SnSc2P (R-3m, No. 166) | r2SCAN | ⟨ε2^inter⟩ (λ = 800–2500 nm): 26.0 | mean absorption cross section per unit volume of a small sphere in water at wavelengths from 700 to 1350 nm: 4.7 μm² per μm³ | mean absorption cross section per unit volume of a small sphere in water at wavelengths from 400 to 700 nm: 16.1 μm² per μm³
Ga3Mg5 (P6_3/mcm, No. 193) | r2SCAN | ⟨ε2^inter⟩ (λ = 800–2500 nm): 60.3 | mean absorption cross section per unit volume of a small sphere in water at wavelengths from 700 to 1350 nm: 2.5 μm² per μm³ | mean absorption cross section per unit volume of a small sphere in water at wavelengths from 400 to 700 nm: 8.8 μm² per μm³
PtCaBa3 (R3m, No. 160) | r2SCAN | ⟨ε2^inter⟩ (λ = 800–2500 nm): 23.6 | mean absorption cross section per unit volume of a small sphere in water at wavelengths from 700 to 1350 nm: 10.3 μm² per μm³ | mean absorption cross section per unit volume of a small sphere in water at wavelengths from 400 to 700 nm: 40.1 μm² per μm³
MoTiC2 (R-3m, No. 166) | r2SCAN | ⟨ε2^inter⟩ (λ = 800–2500 nm): 38.0 | mean absorption cross section per unit volume of a small sphere in water at wavelengths from 700 to 1350 nm: 5.7 μm² per μm³ | mean absorption cross section per unit volume of a small sphere in water at wavelengths from 400 to 700 nm: 11.9 μm² per μm³